formula, space group, system, theory, result
Zr₃C₂Sb, #194, -, r2SCAN, magnetic moment 0.00 μB per atom
AgSi₃As₅, #14, -, r2SCAN+rVV10, average volume per atom 22.4 Å^3/atom
PdCuC, #2, -, r2SCAN, average volume per atom 11.8 Å^3/atom
Zn₃MoO₅, #143, -, r2SCAN, formation energy per atom -1.74 eV atom⁻¹
V₃(BO₃)₂, #58, -, r2SCAN+U, K_0 148 GPa
VSbS₃, #62, -, r2SCAN+rVV10, theoretical density 4.34 g/cm³; energy of cohesion 4.19 eV atom⁻¹
MnCuP, P-62m, -, r2SCAN, shear modulus 41 GPa; tensile modulus 109 GPa
FeGaN₂, #156, -, r2SCAN, magnetic moment 0.00 μB per atom
AlMo₃N₅, #4, -, r2SCAN, average volume per atom 10.2 Å^3/atom
InGaAs₂, #122, -, r2SCAN+rVV10, average volume per atom 25.1 Å^3/atom
MnFeCo, I4mm, (103) surface, r2SCAN, surface formation energy 2.28 J/m^2
TiCoNi₂Sb₄, #156, -, r2SCAN+rVV10, theoretical density 8.00 g/cm³; energy relative to competing phases 48 meV atom⁻¹; energy of cohesion 4.21 eV atom⁻¹; total DOS at the Fermi energy 0.35 per eV per atom
HgSnBi₂, #166, -, HSE06, theoretical band-gap energy 0.00 eV
RbNaO, #129, -, r2SCAN, magnetic moment 0.00 μB per atom
Sr₃Mo₂Al₃, #38, -, r2SCAN, magnetic moment 0.00 μB per atom
CoRhIn₂, #225, (110)-oriented surface, r2SCAN, surface formation energy 1.18 J/m^2